Compound  Space group  Case  Functional  Remark  E$_{f}$ [eV/atom]
monoclinic LuScPBi  P2/m  (1,1) superlattice  PBE  -  -1.11
YNbN2S  P-6m2  -  PET-MAD-S 1.6 (machine-learned potential)  -  -1.65
AlInGa2Sb4  P2221  2 + 2 superlattice  PET-OMat-S (machine-learned potential)  -  0.04
tetragonal TiTaRu$_{2}$  P4/mmm  -  LDA  doubtful: it includes the strain energy of another functional's geometry  -0.51